Calculated properties

[DFT-r2SCAN] BaAuIn2Ge (I4mm), at the lattice parameters of BaAuAl2Ge: room-temperature resistivity = 17.1 μΩ·cm
[rev-vdW-DF2] Pb4CGe3 (P-4m2), (001)-plane biaxial strain: +1.5%: density of states N(E) averaged over approximately EF ± 0.2 eV = 0.275 states/eV per atom, energy relative to the unstrained structure = 2.270 meV per atom, direction-averaged in-plane stress σip (positive for tension) = 0.759 GPa